{"formula": "MoNi5", "sg": "F-43m", "xc": "r2SCAN meta-GGA", "D(E) averaged from about 0.4 eV below to about 0.4 eV above EF [states/eV per atom]": 0.949}